With RPBE//rev-vdW-DF2, we obtain for CHCCHCHCCH* → CHCCHCHCC* + H* on Mo(111) (remark: not checked against measurements) a reaction energy at infinite separation of the adsorbed species of -0.29 eV.

With TASK on r²SCAN geometries, we obtain for GaAs (F-43m) with Be on 6.25% of the Ga sites (1.4×10²¹ cm⁻³) (periodic array of neutral dopants, at the undoped r2SCAN lattice, no spin-orbit coupling) (remark: not checked against measurements) an impurity scattering potential for holes (rms matrix element times cell volume) at q = 0.78 Å⁻¹ and 0.29 eV from the valence band edge of 18 eV Å³.

Calculations on the metal atom (of those within 4 Å) whose 1s level changes most at interstitial H (charge +1) in a-InGaO (In:Ga = 3:1) with r²SCAN ΔSCF (remark: not checked against measurements; a learned potential made the glass; some sites aren't minima in HSE06; some sites include a lasting rearrangement of the glass) yield a 1σ of the Ga 2p CLS (N = 4 sites with Ga as that atom) of 0.17 eV.

With optB88-vdW//rev-vdW-DF2, we obtain for CH$_{3}$Cl* → CH$_{3}$* + Cl* on the Sc/Si-terminated ScSi(010) surface (lattice constants c < a < b) (remark: the same calculation in rev-vdW-DF2 missed its lab check) an E$_{a}$,app (from the gas-phase reactant) of -0.59 eV.

With HISS, we obtain for a Si dangling bond (backed by two N and one O) with B in place of the Si near the interface of Si4O5N2 on Si(001) (z = 1.9 Å into amorphous Si$_{4}$O$_{5}$N$_{2}$, with z = 0 at interface 1) (remark: one site in one model; not checked against measurements) a passivation reaction energy (negative if exothermic) exchanging atoms with α-rhombohedral B and Si (Fermi level at mid-gap of Si) of 0.00 eV.

With DD-RSH-CAM, we obtain for a Ru atom occupying a Ti lattice site in anatase TiO$_{2}$ [I4$_{1}$/amd, #141] a closest ruthenium–oxygen distance, charge state +1 of 1.92 Å, a displacement of Ru from the lattice site in charge state +1 of 0.00 Å, a closest ruthenium–oxygen distance, charge state 0 of 1.93 Å, a displacement of Ru from the lattice site in charge state 0 of 0.00 Å, a closest ruthenium–oxygen distance, charge state -1 of 1.97 Å and a displacement of Ru from the lattice site in charge state -1 of 0.04 Å.

Calculations on polar Pca2₁ Hf$_{0.5}$Zr$_{0.5}$O$_{2}$ containing Sc on 6.25% of cation sites together with compensating O-site vacancies on 1.56% of O sites ((001) epitaxial film, 0% biaxial strain, alloy modeled by one Hf$_{15}$Zr$_{15}$Sc$_{2}$O$_{63}$ SQS, polarization reversal of 32 formula units along the lowest path found without constraints) with PBEsol (remark: not checked against measurements; the path passes a structure below both polar states) yield a polarization switching barrier of 29.9 meV per formula unit.

With HSE06, we obtain for vanadium (V, which isn't a vacancy) on Ta's site in B-Ta2O5 [C2/c] (remark: the carriers may be the host's own; a charge may not be stable; this method missed its lab check) a highest stable charge state of 2 e.

Calculations on the S–H complex (S$_{\mathrm{O}}$–H$_{\mathrm{i}}$) in ZnO (charge +1, Cs symmetry, local vibrational mode: the highest of 4 found about its light atoms, mainly a stretch of O-H) with r2SCAN (remark: further local modes may be missing) yield a ν$_{harm}$ of 3477 cm^-1, a harmonic LVM frequency ω after D-for-H substitution at the defect of 2530 cm^-1 and a ¹⁸O-labelled mode wavenumber in the harmonic approximation (label replacing one ¹⁶O at 0.98 Å from the H of the defect) of 3466 cm^-1.

Calculations on a boron–nitrogen divacancy (V$_{\mathrm{B}}$–V$_{\mathrm{N}}$) in c-BN (charge -1, spin 1/2, about Cs symmetry, nucleus: B with 4 N at 1.47 to 1.59 Å, 3.05 Å from the atom with the most spin, mean of 2 alike) with HSE06 yield a ¹¹B quadrupolar coupling constant C$_{Q}$ of -1.30 MHz, an asymmetry parameter η of 0.08, a net spin within the atom's Voronoi cell of -0.002 electrons, a net s-electron spin within the atom's projector augmented-wave sphere of -0.001 electrons and an atomic p spin population ρ$_{p}$ (PAW sphere) of -0.003 electrons.

With r²SCAN+rVV10, we obtain for Ti-doped monoclinic Hf$_{0.5}$Zr$_{0.5}$O$_{2}$ (P21/c) with 6.25% of cation sites substituted (in-plane cell vectors of the polar phase's (111) plane scaled by +3% biaxial strain, own orientation of lowest energy, one special quasi-random Hf$_{15}$Zr$_{15}$Ti$_{2}$O$_{64}$ cell) (remark: not checked against measurements) a computed energy gap (counting any defect levels) of 3.54 eV.

With r2SCAN, we obtain for trigonal SiO$_{2}$ [P3$_{1}$21, #152] (low-quartz structure, compression ∥ [0001], zero lateral and shear stresses) an initial modulus of elasticity of 104 GPa.

With r2SCAN, we obtain for substitutional Mo on the Al site at the [001](110) unstable stacking fault in cubic RuAl [Pm-3m, #221] (remark: this method probably overstates the magnetism) a Bader charge of Mo at the site nearest the fault plane of 0.78 e, a nearest-neighbour distance of Mo at the site closest to the fault plane of 2.453 Å, a net atomic charge of Mo from Bader analysis, far from the fault of 0.90 e and a nearest-neighbor distance of Mo far from the fault of 2.591 Å.

With PBEsol, we obtain for Mo lattice sites left vacant at random in rhombohedral Al$_{5}$Mo [R-3c, #167] (concentration 38% on the molybdenum sublattice, 6.2 per 100 sites overall) a typical Mo–Mo nearest-neighbor distance of 4.87 Å, a typical nearest-neighbor distance from Mo to Al of 2.70 Å and a typical Al–Al nearest-neighbor distance of 2.71 Å.

Calculations on an O atom (bonded to 3 In and 1 Ga at 1.90 to 2.45 Å) in a-InGaO (In:Ga = 2:1) (quenched structure 2, no defects) with LAK on r²SCAN geometries (remark: such values missed their lab check; a learned potential made the glass) yield a NQCC C_Q for ¹⁷O of 1.59 MHz.

Calculations on the reaction OH(surface) + 1/2 F2(g) → F(surface) + 1/2 O2(g) + 1/2 H2(g) on silicon (100)-(2×1) whose dimers each hold one OH and one hydrogen, all OH on the same side of the row, after 0.8 OH per nm² are replaced by fluorine (lateral cell area of 1.18 nm²) with r²SCAN+rVV10 (remark: this method missed its lab check on metals) yield an integral reaction energy at this coverage, averaged from zero coverage of -0.68 eV.